Relaxed structures from a DFT study of a free-standing (112) film of 5 cation layers cut from tetragonal (P42/nmc) Hf0.5Zr0.5O2; indexed on a 3.6 × 3.6 × 5.2 Å cell, Hf and Zr in alternate planes, bare

They can include metastable forms, forms that only their symmetry keeps from distorting, and reference structures, such as a clean host or a free molecule. Many lattices were held, and may come from another functional. Learned potentials proposed many of the starting structures, and made any amorphous part.

A film (5 Hf, 20 O and 5 Zr atoms), relaxed in r2SCAN+rVV10:
30
Lattice="5.0625 0 0 0 7.2434 0 0 0 22.4" pbc="T T F"
O 3.366 5.888 6.981
O 0.943 1.708 7.259
Zr 2.368 0.367 7.722
O 3.404 2.387 7.654
Hf 2.537 4.289 7.768
O 1.097 5.872 7.839
Hf 4.989 2.189 8.94
O 3.808 0.237 9.272
O 3.784 4.377 9.335
O 1.252 3.756 9.368
O 1.288 0.678 9.579
Zr 0.164 5.917 9.597
O 1.773 5.839 10.804
O 4.14 2.213 10.9
Hf 2.726 0.449 11.198
Zr 2.706 4.071 11.196
O 4.14 5.928 11.493
O 1.773 2.302 11.589
O 1.285 0.22 12.814
Zr 0.163 2.224 12.794
O 1.248 4.387 13.026
O 3.806 0.661 13.122
O 3.78 3.761 13.061
Hf 4.985 5.954 13.456
O 1.092 2.271 14.554
Hf 2.533 3.852 14.626
Zr 2.363 0.533 14.672
O 3.397 5.754 14.739
O 0.935 6.442 15.137
O 3.357 2.252 15.419
